According to r²SCAN, CaSc₂S₄ [Pnma] has a bulk modulus of 77 GPa. At the r²SCAN level, Zr₃RuO [Cmcm] shows a bulk modulus of 167 GPa. According to r2SCAN+U, ZnCoO₂ [Pmn2₁] has a bulk modulus of 148 GPa. At the r²SCAN level, Re₃OsN [Pmm2] shows a bulk modulus of 418 GPa. According to r2SCAN+rVV10, GeS [R-3m] has a bulk modulus of 36 GPa. Measurements on GeS (alpha-SnS type, Pnma) find a bulk modulus of 40.7 GPa. At the r2SCAN+U level, BaAl8V4O17 [P63/mmc] shows a bulk modulus of 165 GPa. At the r²SCAN level, MoMnC [P4/mmm] shows a bulk modulus of 213 GPa. At the r²SCAN level, Ba₂BiGaO₆ [Fm-3m] shows a bulk modulus of 137 GPa. According to r²SCAN, CoNi₃Pt₂ [P4/mmm] has a bulk modulus of 229 GPa. At the r2SCAN+U+rVV10 level, CuTaO3 [R-3c] shows a bulk modulus of 231 GPa. At the r2SCAN+rVV10 level, B8 FeO [P6₃/mmc] shows a bulk modulus of 222 GPa. Experiment gives FeO (P63/mmc) a bulk modulus of 172 GPa (B8 (NiAs type), 900 K, nonstoichiometric FexO, high-pressure phase, extrapolated to zero pressure, diamond-anvil synchrotron XRD). According to r2SCAN+rVV10, LaRhS3 [Pnma] has a bulk modulus of 104 GPa.